Computed values

Crystal; Space group; System; Theory; Calculated bandgap energy [eV]
KNbSe2; No. 194; on the lattice of KNbS2; DD-r²SCANH; 1.49
ScV2Ga4; I4/mmm; -; r²SCAN+SOC; 0.00
CoMoSi; No. 189; -; HISS; 0.00
Hf2SnS3Se3; P3m1; -; B3LYP+SOC; 1.08
Sr2HgO2Cl2; C2/m; -; HSE06; 4.97
BC4CuN4; No. 215; -2.4% biaxial strain in the (001) plane; HSE06; 4.78
Au4InSn; No. 65; -; HSE06; 0.00
HgCdSTe; P3m1; -; r²SCAN50; 2.54
CuLa2LiO2S2; No. 115; -0.8% biaxial strain in the (100) plane; HSE06; 3.33
LaNiON; Pmmm; -; r2SCAN; 0.00
Se2TeZn3; No. 44; -; GLLB-SC; 1.72
ZnPd2Cu; Fm-3m; +1.6% biaxial strain in the (110) plane; HSE03; 0.00
TaNb2Mo3; Cmmm; -; LDA; 0.00
alpha-C3Mg2; -; +4.5% shear strain between [001] and [010]; HSE06; 2.47
AgF2K; No. 194; -; optB88-vdW; 1.63
AgP2; No. 14; -; TASK; 1.13
Sr2AlNbO6; Fm-3m; -; HSE06; 4.51
Si4TaV; No. 8; on the lattice of TaNbSi4; PBEsol; 0.00
PbSnSSe; P2/m; -1.5% uniaxial strain along [100], other dimensions held; GAM; 0.26
W3MoSe8; P-6m2; +1.2% biaxial strain in the (0001) plane; rVV10; 0.75
CaGePt; No. 44; at 3 GPa; HSE06; 0.00
CaPd2Zr; No. 123; -; LDA; 0.00
CdCu2GeSeTe3; No. 8; -1.5% biaxial strain in the (001) plane; PBEsol; 0.00
Bi2TeO6; Ccce; -; HSE06; 2.73